{"compound": "theta-CuGa2", "system": "Ni-on-Cu substitution (Ni_Cu), site fraction 1/8", "method": "r2SCAN", "remark": "doubtful", "energy of substitution [eV]": -0.74}
{"compound": "TiMnGaC", "space_group": "P-6m2", "system": "neutral Mn vacancy, 32-atom cell, from the pure elements", "method": "PBEsol", "E_f [eV]": 2.82}
{"compound": "orthorhombic SnW2MoS8", "space_group": "Pmm2, #25", "method": "TM", "density of states within about 0.4 eV of the Fermi energy [states/eV per atom]": 0.213}
{"compound": "HgZnSeTe", "space_group": "Pm", "system": "neutral Te vacancy (next to 3 Hg and 1 Zn), 24-atom cell", "method": "TPSSh", "calculated largest energy gap near the Fermi level [eV]": 0.966, "calculated E_gap (HOMO-LUMO) [eV]": 0.966}